Computed values

With r²SCAN+rVV10, we obtain for the reaction 1/2 N2(g) → N(surface) on initially bare Ru(0001), after adsorbing 11.9 N per nm² (0.76 nm² cell) (remark: this method missed its lab check; a rebuilt layer, which a real surface needn't reach) a mean differential reaction energy over the range from zero to this coverage of -0.39 eV and a coverage-averaged reaction energy, 7.9 nm⁻² → this coverage of 0.40 eV. With rev-vdW-DF2, we obtain for an ordered monolayer of the phosphonic acid C11H25O3P (R-PO(OH)2 → RPO3H* + ½ H2, R = undecyl) on (100) face of bare copper (5.26 molecules per nm², 2 per cell) (remark: this kind of calculation missed its lab check; such changes were mostly too negative; a proton has passed between the heads, so the equation gives their average form) a work function difference (coated minus uncoated) of -0.84 eV. Calculations on the F-H pair (F$_{\mathrm{i}}$–H$_{\mathrm{i}}$) in wurtzite gallium mononitride (P6$_3$mc) (charge 0, atom: F with 3 Ga at 1.94 to 2.15 Å and 5 N at 2.31 to 2.43 Å, part of the defect) with HSE06 ΔSCF on r²SCAN geometries (remark: such values missed their lab check, which had only other elements) yield a F 1s core-level shift with respect to F_N in the +2 charge state of -3.09 eV. Calculations on the reaction Si-O + NH3 → Si-NH2 + H-O of one molecule with one Si-O bond in amorphous silicon oxycarbide with 9% C and no H (modelled as Si42C10O64) (at one 1.68 Å bond picked for a low transition state and for a low product, with the attacked Si bonded to 3 O and 1 C, and the leaving O to 2 Si at an angle of 125° to the bond) with r²SCAN+rVV10 (remark: this method missed its lab check on reaction energies; the glass is a bond-switching model) yield a Δ$_r$E relative to the infinitely separated molecule and glass, negative if exoergic of -1.13 eV. Calculations on an O atom (bonded to 3 Ga; 2.87 Å from the defect) at an O vacancy holding one H (charge +1; as H on metal; the missing O was bonded to 3 Ga; nearest metals Ga at 1.8 Å, Ga at 1.9 Å, Ga at 2.4 Å, Ga at 3.3 Å and Ga at 3.6 Å) in Ga$_2$O$_3$ in the amorphous state with HSE06 on r²SCAN geometries (remark: such values missed their lab check; a learned potential made the glass) yield a ¹⁷O quadrupole coupling constant (C_Q) of 5.31 MHz. With r²SCAN+rVV10, we obtain for a surface N atom (bonded to 2 H and Si, and to Hf of the adsorbate; donating an H bond to Cl, donating an H bond to N; level with the adsorbate-free surface's top heavy atom; one of 3 alike) beside the adsorbed product of the step N-HfCl3* + NH3 → N-HfCl2(NH2)* + HCl (earlier: HfCl4 binds at N-H and loses Cl as HCl) on β-Si$_3$N$_4$(0001) surface with 6.0 NH$_2$ and 6.0 NH groups per nm² (coverage 0.67 per nm²) (remark: the product may have lower forms) a min. N-H bond distance of 1.01 Å, a max. N-H bond distance of 1.02 Å, a bond distance R(N–Si) of 1.75 Å, a N–Hf bond length to the adsorbate of 2.55 Å, a d(H···Cl) of the donated H-bond of 2.30 Å and a d(H···N) of the donated H-bond of 2.26 Å. Calculations on an interstitial O atom (O$_{\mathrm{i}}$) in wurtzite aluminium nitride (in the lowest form on its migration path) with PBEsol (remark: not checked against measurements) yield a lowest principal value of the force dipole tensor at defect charge q = 0 (positive when it dilates the crystal) of 6.8 eV, an intermediate principal elastic dipole component, charge 0 (sign convention: positive = expansive) of 11.3 eV and a largest principal value of the elastic dipole tensor in charge state 0 (positive for lattice expansion) of 15.8 eV. With r²SCAN, we obtain for an In atom (with a share of the trapped electrons; neighbours O at 2.10, 2.13, 2.19 and 2.21 Å; nearest metal Zn at 2.91 Å; 2.13 Å from the defect) at an O vacancy holding one H (charge -1; as H on metal; the missing O was bonded to 4 In; nearest metals In at 1.9 Å, In at 2.1 Å, In at 2.3 Å, In at 2.6 Å and Zn at 3.1 Å) in non-crystalline In-Zn oxide of metal composition In:Zn = 1:1 (remark: not checked against measurements; a learned potential made the glass; it may ionize in a larger cell; metals trap two of the electrons, and in HSE06 such forms are almost never as stable as charge +1; without the cell's charged background, about 0.2 eV higher per unit of positive charge; with the core hole its sign may differ) an initial-state contribution to the In 1s binding energy shift from the average over In atoms in the defect-free film of 0.41 eV and an initial-state In 1s core-level binding energy shift relative to the same atom in the defect-free structure of 0.07 eV. With transition-state theory on r²SCAN+rVV10, we obtain for H2 adsorbed on Cu2O(100) with 5.6 bridging OH per nm² (a model of copper's native oxide), carrying the product of O-H* + RuO4 → O-RuO3(OH)* (1.43 nm² cell, gas at 10 Pa) (remark: not checked against measurements; the precursor's own reaction is doubtful) a log10(θ) at adsorption-desorption equilibrium for the intact molecule, 250 °C, reactions ignored of -7.7. Calculations on gaseous SiH3(CH2SiMe3) (name: (trimethylsilylmethyl)silane) with ωB97M-V//ωB97X-D3(BJ) yield a C 2p character of the vertically ionized orbital of 63 %, a Si 3p character of the vertically ionized orbital of 21 %, a H 1s character of the vertically ionized orbital of 12 % and a root-mean-square (RMS) radius of the orbital from which the electron is removed in vertical ionization of 2.2 Å. With ωB97M-V//ωB97X-D3(BJ), we obtain for gaseous GaMe2(SiMe3) (name: dimethyl(trimethylsilyl)gallium) a Si 3p character of the vertically ionized orbital of 32 %, a C 2p character of the vertically ionized orbital of 29 %, a Ga 4p character of the vertically ionized orbital of 18 %, a H 1s character of the vertically ionized orbital of 9 %, a fraction of the vertically ionized orbital outside the occupied free-atom shells of 4 % and a root-mean-square (RMS) radius of the orbital from which the electron is removed in vertical ionization of 2.2 Å. With B2GP-PLYP-D3(BJ)//ωB97X-D3(BJ), we obtain for gaseous VI2 (name: vanadium diiodide) (remark: not checked against measurements; spin-contaminated) an adiabatic ionization potential of 8.73 eV.